First-principles data

C dangling bond (backed by three Si, a C adatom over a second-layer C) with added H near the interface of SiO2 on the polar faces of 4H-SiC (model 2), 0.4 Å into the amorphous SiO2 from interface 1, the Si face (0001) of 4H-SiC against SiO2 / HISS (remark: one site in one model; a metastable level in HSE06; a lower structure may be missing; the defect moves or rebonds away from this site; the same calculation in HSE06 missed its lab check) / position of the +2/+1 charge transition level relative to the valence-band maximum of 4H-SiC 1.80 eV / position of the +1/0 charge transition level relative to the valence-band maximum of 4H-SiC 0.34 eV